{"formula": "amorphous In-Zn-O with In:Zn = 1:1", "case": "O atom (bonded to 3 In and 1 Zn at 1.94 to 2.21 Å), sample 4, generated by quenching, no defect introduced", "xc": "HSE06 on r2SCAN geometries", "remark": "such values missed their lab check; a learned potential made the glass", "¹⁷O C_Q [MHz]": -2.42}
{"formula": "amorphous In-Ga-Zn-O (In:Ga:Zn = 3:1:2)", "case": "O atom (bonded to 2 In and 2 Zn; 2.93 Å from the defect) at an O vacancy (charge 0; the missing O was bonded to 4 In; nearest metals In at 1.7 Å, In at 2.1 Å, In at 2.2 Å, In at 2.4 Å and Ga at 3.4 Å)", "xc": "r²SCAN", "remark": "such values missed their lab check; a learned potential made the glass; includes a lasting rearrangement of the glass", "¹⁷O C_Q [MHz]": -2.30, "η (EFG)": 0.58}
{"formula": "amorphous In-Ga-Zn-O (In:Ga:Zn = 2:1:1)", "case": "O atom (bonded to 1 In and 3 Zn at 1.98 to 2.12 Å), sample 6, generated by quenching, no defect introduced", "xc": "r²SCAN", "remark": "such values missed their lab check; a learned potential made the glass", "¹⁷O C_Q [MHz]": -1.85, "η (EFG)": 0.87}
{"formula": "amorphous form of InGaZnO4", "case": "O atom (bonded to 1 In and 2 Ga; 3.13 Å from the defect) at an O vacancy (charge 0; the missing O was bonded to 3 In and 1 Zn; nearest metals In at 1.3 Å, In at 2.1 Å, Zn at 2.2 Å, In at 2.9 Å and Ga at 3.0 Å)", "xc": "HSE06 on r2SCAN geometries", "remark": "such values missed their lab check; a learned potential made the glass", "¹⁷O C_Q [MHz]": 5.82}
{"formula": "amorphous In-Ga-Zn-O (In:Ga:Zn = 1:3:6)", "case": "O atom (bonded to 1 Ga and 2 Zn; 2.99 Å from the defect) at an O vacancy (charge 0; the missing O was bonded to 1 Ga and 3 Zn; nearest metals Ga at 1.6 Å, Zn at 1.6 Å, Zn at 1.9 Å, Zn at 2.5 Å and Zn at 3.3 Å)", "xc": "LAK on r2SCAN geometries", "remark": "such values missed their lab check; a learned potential made the glass", "¹⁷O C_Q [MHz]": 5.28}
{"formula": "amorphous In-Ga-Zn-O (In:Ga:Zn = 5:1:3)", "case": "O atom (bonded to 3 In and 1 Zn; 3.13 Å from the defect) at an O vacancy holding two H (charge 0; as two H on metals; the missing O was bonded to 3 In and 1 Zn; nearest metals In at 1.9 Å, In at 2.5 Å, In at 2.5 Å, Zn at 2.6 Å and In at 3.6 Å)", "xc": "r²SCAN", "remark": "such values missed their lab check; a learned potential made the glass", "¹⁷O C_Q [MHz]": -1.94, "η (EFG)": 0.79}
{"formula": "amorphous In-Ga-Zn-O (In:Ga:Zn = 2:2:1)", "case": "O atom (bonded to 3 In and 1 Ga at 1.89 to 2.36 Å), sample 3, generated by quenching, no defect introduced", "xc": "LAK on r2SCAN geometries", "remark": "such values missed their lab check; a learned potential made the glass", "¹⁷O C_Q [MHz]": 4.31}
{"formula": "amorphous form of Ga2O3", "case": "O atom (bonded to 3 Ga; 2.93 Å from the defect) at interstitial H (charge +1; as a hydroxyl; nearest metals Ga at 2.3 Å, Ga at 2.6 Å, Ga at 2.7 Å, Ga at 2.8 Å and Ga at 2.9 Å)", "xc": "r²SCAN", "remark": "such values missed their lab check; a learned potential made the glass; includes a lasting rearrangement of the glass; the sign means little, as η is near 1", "¹⁷O C_Q [MHz]": -5.13, "η (EFG)": 1}
{"formula": "amorphous In-Ga-Zn-O (In:Ga:Zn = 4:2:3)", "case": "O atom (bonded to 3 In and 1 Zn; 3.24 Å from the defect) at interstitial H (charge +1; as a hydroxyl; nearest metals Zn at 2.3 Å, In at 2.4 Å, Ga at 2.5 Å, Zn at 2.7 Å and In at 3.0 Å)", "xc": "HSE06 on r2SCAN geometries", "remark": "such values missed their lab check; a learned potential made the glass; includes a lasting rearrangement of the glass", "¹⁷O C_Q [MHz]": 2.72}
{"formula": "amorphous In-Ga-Zn-O (In:Ga:Zn = 3:2:1)", "case": "O atom (of a hydroxyl; neighbours Ga at 1.87 Å (which has 4 O), In at 2.07 Å (6 O); H at 1.019 Å; 1.02 Å from the defect) at interstitial H (charge +1; as a hydroxyl; nearest metals Ga at 2.4 Å, In at 2.6 Å, In at 2.9 Å, In at 2.9 Å and In at 3.1 Å)", "xc": "HSE06 on r2SCAN geometries", "remark": "such values missed their lab check; a learned potential made the glass; includes a lasting rearrangement of the glass", "¹⁷O C_Q [MHz]": 5.45, "η (EFG)": 0.50}
{"formula": "amorphous In-Ga-Zn-O (In:Ga:Zn = 1:1:2)", "case": "O atom (bonded to 1 In, 1 Ga and 2 Zn; 3.41 Å from the defect) at interstitial H (charge -1; as a hydroxyl; nearest metals Zn at 2.5 Å, Zn at 2.5 Å, Zn at 2.6 Å, Ga at 2.7 Å and In at 2.8 Å)", "xc": "HSE06 on r2SCAN geometries", "remark": "such values missed their lab check; a learned potential made the glass; metals trap two of the electrons, and in HSE06 such forms are almost never as stable as charge +1; includes a lasting rearrangement of the glass", "¹⁷O C_Q [MHz]": 3.91}
{"formula": "amorphous In-Ga-Zn-O (In:Ga:Zn = 2:3:1)", "case": "O atom (bonded to 2 Ga and 1 Zn at 1.78 to 2.00 Å), sample 1, generated by quenching, no defect introduced", "xc": "r²SCAN", "remark": "such values missed their lab check; a learned potential made the glass", "¹⁷O C_Q [MHz]": -3.81, "η (EFG)": 0.75}